Computed values

formula & space group & system & theory & remark & ΔE$_{overall}$ per atom removed [eV] \\
\hline
bulk CuCl crystal & F-43m & etch reaction CuCl(s) + 2 NH3(g) → CuCl(NH3)2(g) & r2SCAN+rVV10 & - & 0.29 \\
bulk MgF$_{2}$ crystal & P42/mnm & etch reaction MgF2(s) + CH3SH(g) → MgF(SCH3)(g) + HF(g) & rev-vdW-DF2//r2SCAN+rVV10 & only r2SCAN+rVV10 has a lab check's verdict & 4.52 \\
bulk InF$_{3}$ crystal & R-3c & etch reaction InF3(s) + CF3COOH(g) → InF2(CF3COO)(g) + HF(g) & HSE06-D3(BJ)//r2SCAN+rVV10 & only r2SCAN+rVV10 has a lab check's verdict & 2.81 \\
fluorinated rutile SnO2(110), with 9.3 F per nm² & - & reaction Sn* + 4 F* + 3 HI(g) → Sn vacancy + SnFI3(g) + 3 HF(g) at a top Sn atom (originally bonded to 5 O and 1 F), 1.29 nm² cell & RPBE//r2SCAN+rVV10 & r2SCAN+rVV10 missed its lab check on which materials etch; sensitive to the slab's thickness & 0.77 \\
(10$\bar{1}$4) surface of CoCl$_{2}$ with one extra CoCl$_{2}$ unit & - & reaction Co* + 2 Cl* + en(g) → CoCl2(en)(g) (en = ethylenediamine) at the added Co atom (originally bonded to 4 Cl), 1.49 nm² cell & r2SCAN+rVV10 & not checked against measurements & -0.78 \\
(10$\bar{1}$4) surface of NiCl$_{2}$ with one extra NiCl$_{2}$ unit & - & reaction Ni* + 2 Cl* + CH3OH(g) → NiCl(OCH3)(g) + HCl(g) at the added Ni atom (originally bonded to 4 Cl), 1.44 nm² cell & ωB97M-V//r2SCAN+rVV10 & r2SCAN+rVV10 missed its lab check on which materials etch & 2.21 \\
MnCl$_{2}$(10$\bar{1}$4) & - & reaction Mn* + 2 Cl* + N2H4(g) → Mn vacancy + MnCl2(N2H4)(g) at a top Mn atom (originally bonded to 5 Cl), 1.58 nm² cell & RPBE//r2SCAN+rVV10 & not checked against measurements & 0.28 \\
δ-ZnCl$_{2}$ cut to expose its (100) plane & - & reaction Zn* + 2 Cl* + 2 HI(g) → Zn vacancy + ZnI2(g) + 2 HCl(g) at a top Zn atom (originally bonded to 4 Cl), 1.82 nm² cell & RPBE//r2SCAN+rVV10 & r2SCAN+rVV10 missed its lab check on which materials etch & 0.65 \\
(100) face of β-ZrF$_{4}$ & - & reaction Zr* + 4 F* + 3 Hacnac(g) → Zr vacancy + ZrF(acnac)3(g) + 3 HF(g) (acnac = 4-iminopent-2-en-2-olate) at a top Zr atom (originally bonded to 6 F), 1.54 nm² cell & RPBE//r2SCAN+rVV10 & r2SCAN+rVV10 missed its lab check on which materials etch & 2.31 \\
bulk CuBr crystal & F-43m & etch reaction CuBr(s) + HCl(g) → CuCl(g) + HBr(g) & rev-vdW-DF2//r2SCAN+rVV10 & only r2SCAN+rVV10 has a lab check's verdict & 2.42 \\
a-SiO$_{2}$ carrying 1.4 free OH nm⁻² & - & reaction Si* + 4 CH3SH(g) → Si vacancy holding 4 H + Si(SCH3)4(g) at a top Si atom (originally bonded to 4 O), 1.45 nm² cell & RPBE//r2SCAN+rVV10 & r2SCAN+rVV10 missed its lab check on which materials etch; a state may be metastable; another Si also takes a fifth neighbour, which the equation doesn't show; one patch of a glass that a learned potential made; the site is in a strained three-membered ring; the surface is metastable, as it has a lower form & 0.01 \\
5-coordinated surface site of GaF$_{3}$ (01$\bar{1}$2) & - & reaction Ga* + 3 F* + 2 CH3SH(g) → Ga vacancy + GaF(SCH3)2(g) + 2 HF(g) at a top Ga atom (originally bonded to 5 F), 2.01 nm² cell & ωB97M-V//r2SCAN+rVV10 & r2SCAN+rVV10 missed its lab check on which materials etch & 4.16 \\
LaCl$_{3}$(10$\bar{1}$0) & - & reaction La* + 3 Cl* + NMe3(g) → La vacancy + LaCl3(NMe3)(g) at a top La atom (originally bonded to 8 Cl), 1.96 nm² cell & ωB97M-V//r2SCAN+rVV10 & not checked against measurements & 3.91 \\
bulk CaF2 & Fm-3m & etch reaction CaF2(s) + CH3OH(g) → CaF(OCH3)(g) + HF(g) & ωB97M-V//r2SCAN+rVV10 & only r2SCAN+rVV10 has a lab check's verdict & 5.25 \\
HfF$_{4}$($\bar{1}$11) & - & reaction Hf* + 4 F* + CH3OH(g) → Hf vacancy + HfF3(OCH3)(g) + HF(g) at a top Hf atom (originally bonded to 6 F), 1.78 nm² cell & HSE06-D3(BJ)//r2SCAN+rVV10 & r2SCAN+rVV10 missed its lab check on which materials etch & 3.11 \\
F-covered monoclinic ZrO$_{2}$($\bar{1}$11), 18.0 F atoms/nm² & - & reaction Zr* + 4 F* + NMe3(g) → Zr vacancy + ZrF4(NMe3)(g) at a top Zr atom (originally bonded to 6 F; already out on the surface, 6.4 Å from its lattice site), in a rebuilt form of the surface, 1.33 nm² cell & r2SCAN+rVV10 & not checked against measurements; the surface has many rebuilt forms, and lower ones may exist; the surface is metastable, as it has a lower form & 1.30 \\
amorphous-state HfOF$_{2}$ & - & reaction Hf* + 4 F* + 3 H2(g) → Hf vacancy + HfH3F(g) + 3 HF(g) at a top Hf atom (originally bonded to 6 F), 1.39 nm² cell & ωB97M-V//r2SCAN+rVV10 & r2SCAN+rVV10 missed its lab check on which materials etch; one site of one small amorphous model & 9.60 \\
fluorinated α-Al2O3(0001), with 10.2 F per nm² & - & reaction Al* + 3 F* + CH3COOH(g) → Al vacancy + AlF2(CH3COO)(g) + HF(g) at a top Al atom (originally bonded to 3 F and 3 O), in a rebuilt form of the surface, 1.37 nm² cell & RPBE//r2SCAN+rVV10 & r2SCAN+rVV10 missed its lab check on which materials etch; the surface has many rebuilt forms, and lower ones may exist & 2.47 \\
clean (100) surface of CaO & - & reaction Ca* + 2 HCl(g) + 2 CO(g) → Ca vacancy holding 2 H + CaCl2(CO)2(g) at a top Ca atom (originally bonded to 5 O), 1.37 nm² cell & rev-vdW-DF2//r2SCAN+rVV10 & not checked against measurements & -0.57 \\
α-AlF$_{3}$(01$\bar{1}$2) with an added AlF$_{3}$ monomer & - & reaction Al* + 3 F* + CH3CN(g) → AlF3(CH3CN)(g) at the added Al atom (originally bonded to 5 F), 1.92 nm² cell & r2SCAN+rVV10 & not checked against measurements & 2.02 \\
Cl-terminated m-HfO$_{2}$($\bar{1}$11) (9.2 Cl nm⁻²) & - & reaction Hf* + 4 Cl* + 3 iPrOH(g) → Hf vacancy + HfCl(OiPr)3(g) + 3 HCl(g) at a top Hf atom (originally bonded to 4 O and 3 Cl), 1.31 nm² cell & r2SCAN+rVV10 & this method missed its lab check on which materials etch; includes the strain of a crowded layer; may include a rearrangement of the surface & 2.04 \\
bulk Ni & Fm-3m & etch reaction Ni(s) + 2 HCl(g) + 2 N2H4(g) → NiCl2(N2H4)2(g) + H2(g) & rev-vdW-DF2//r2SCAN+rVV10 & only r2SCAN+rVV10 has a lab check's verdict; another spin state is close in energy & -1.57 \\
SrF$_{2}$(111) & - & reaction Sr* + 2 F* + NH3(g) → Sr vacancy + SrF2(NH3)(g) at a top Sr atom (originally bonded to 7 F), 1.29 nm² cell & HSE06-D3(BJ)//r2SCAN+rVV10 & not checked against measurements & 5.81 \\
ZnF$_{2}$(110) & - & reaction Zn* + 2 F* + CH3CN(g) → Zn vacancy + ZnF2(CH3CN)(g) at a top Zn atom (originally bonded to 5 F), 1.65 nm² cell & RPBE//r2SCAN+rVV10 & not checked against measurements & 1.43 \\